First-principles data

Q: What does r²SCAN on r²SCAN+rVV10 geometries give for a surface Ru atom (bonded to H, 6 Al and 4 Ru, and to C of the adsorbate; 0.1 Å above the adsorbate-free surface's top heavy atom) beside reacted ZnEt2 (split into C2H5Zn (on Ru) and C2H5 (on Ru)) on RuAl(110) (clean surface) (coverage 1.00 per nm²) (remark: other products may be lower)?
A: The ground-state partial charge on Ru from Bader analysis is -1.62 e and the Bader charge of Ru with the core hole (hole charge included) is -1.47 e.

Q: What does LC-ωPBE-D3(BJ)/SMD//B3LYP-D4 give for aqueous Si-N bond scission in Si(NH<sub>2</sub>)<sub>2</sub>F-NH<sub>2</sub> (a cluster representing silicon nitride) by HF in the presence of H<sub>3</sub>O⁺ (3 further explicit waters, etchant at 1 mol/L, its parts already together, associative path) (remark: this method missed its lab check)?
A: The ΔG of the reactant complex vs. separated reactants (25 °C) is -18.1 kJ/mol, the ΔG<sub>TS1</sub> vs. isolated reactants (Si–F bond making plus 3 H transfers, T = 25 °C) is -8.2 kJ/mol, the free energy of intermediate 1 (adduct) at 25 °C with respect to the separated reactants is -109.4 kJ/mol, the G(INT2, adduct) − G(separated reactants) at 25 °C is -108.1 kJ/mol, the free energy of the second transition state (formation of the Si–O bond) relative to the isolated reactants at 25 °C is -78.7 kJ/mol and the ΔG(separated reactants → adduct IM3) at 25 °C is -114.0 kJ/mol.

Task: estimate the ωB97M-V/SMD//B3LYP-D4 with 12 explicit outer waters and a learned potential's vibrations result for the aqueous conversion of [In(NH2OH)(OH)(H2O)4]²⁺ (octahedral, singlet, ligand bound by 1 O on N, protonated at amine N) to [In(NH2OH)(OH)(H2O)4]²⁺ (octahedral, singlet, ligand bound by 1 amine N, protonated at O on N) (ligand, in any protonation state: hydroxylamine) (remark: not checked against measurements; unsure by about 10 kJ/mol).
Answer: standard Gibbs energy change (ΔG°, 25 °C) 4.0 kJ/mol

Q: What does ωB97M-V//ωB97X-D3(BJ) give for the gas-phase electron-impact dissociative ionization e + SiF<sub>2</sub>Br<sub>2</sub> → SiFBr<sub>2</sub>⁺ + F + 2e (remark: not checked against measurements)?
A: The reaction threshold energy from thermochemistry at 0 K is 14.47 eV.